r²SCAN gives an In atom (bonded to 5 O and 1 H; to 6 O without the defect; 2.19 Å from the defect) at an O vacancy holding one H (charge +1; as H on metal; the missing O was bonded to 3 In; nearest metals In at 2.1 Å, In at 2.1 Å, In at 2.2 Å, Zn at 2.9 Å and Ga at 3.4 Å) in a-InGaZnO4 (cooling rate 3 K/ps) (remark: not checked against measurements; a learned potential made the glass; without the cell's charged background, about 0.2 eV higher per unit of positive charge; with the core hole its sign may differ) an initial-state ΔBE(In 1s) vs. the In mean in the defect-free film of 0.07 eV and an In 1s binding energy shift in the initial-state approximation, relative to the same atom without the defect of 0.69 eV.